Computed values

compound  symmetry  case  theory  remark  ionization energy [eV]
(010) monoclinic ordered Si0.5Ge0.5 surface  Cm  3.9 Å thick hydrogen-passivated film  WC  -  4.9
(010) orthorhombic Ti2N2S surface  Cmc21  film thickness 8.9 Å  DFT-PBEsol  -  5.4
monoclinic AgSbS2 (silver antimony sulfide)  P2/c  (100) surface plane, film thickness 9.8 Å  DFT-HSE06  -  5.7
Fr2Se  Fm-3m  (110) surface, 6.0 Å film  HSEsol  -  3.3
(010) orthorhombic MnCoB2 surface  Pmc21  film thickness 4.0 Å  DFT-HSE06  -  4.6
MgZn2P2  P-3m1  (11-20) surface, 5.9 Å film  HISS  -  5.5
CdI2 (cadmium iodide)  -  two-dimensional (2D) nanosheet  DFT-r2SCAN  -  6.7
rhombohedral VSe2H  R3m  two-dimensional (2D) nanosheet, 5 ML  vdW-DF3-opt1  doubtful  5.6
(110) cubic NaSrAs surface  F-43m  film thickness 7.6 Å  HISS+SOC  -  4.0
InTaO3  C2/m  (010) surface, 8.3 Å film  HISS  -  5.0
AlSiCN  P3m1  (11-20) surface, 7.7 Å film  DFT-r2SCAN  -  5.3
(11-20) rhombohedral SrCaNI surface  R-3m  film thickness 5.8 Å  DFT-HSE06  -  3.4
monoclinic HfZrS2Se2  C2/m  two-dimensional (2D) nanosheet, 1-layer  HSE03  -  6.4
(110) cubic CsInBr3 surface  Fm-3m  film thickness 16.1 Å  DFT (LDA)  -  5.9
BeSnSb2  -  (110)-cut slab, thickness ≈ 11 Å, indices referred to the ordered cell, As substituted for the outermost Sb  DFT-r2SCAN  -  4.8
cubic MoO2 (molybdenum dioxide)  Fm-3m  (311) surface plane, film thickness 8.9 Å  r2SCAN+SOC  -  4.8
(010) monoclinic Cs2BaI4 surface  C2/m  film thickness 10.2 Å  DFT-PBEsol  -  5.5
monoclinic GeO2 (germanium dioxide)  C2/m  (110) surface plane, film thickness 11.3 Å  DFT (LDA)  -  7.4
AsSe2  C2/m  sheet, 3 layers  optB88-vdW  -  4.9
AgZn2GaS4  -  (100)-cut slab, t_film ≈ 11 Å, surface ∥ parent {110}_tet  HISS+SOC  -  7.3
TeSe2  C2  sheet, 5 layers  HISS  -  5.8
(100) orthorhombic AlSiP3 surface  Pnma  film thickness 8.8 Å  DFT-PBEsol  doubtful: the cells may differ in a second way, such as a distortion that only some of them made, so their differences needn't come from the stated change  4.9
Sc4SnC2Se  P-6m2  (11-20) surface, 8.5 Å film  DFT-HSE06  -  3.7
Pd2GeO6  -  N_O (next to 2 Ge and 1 Pd) in a sheet, 1 of 30 replaced  DFT-PBEsol  doubtful  7.7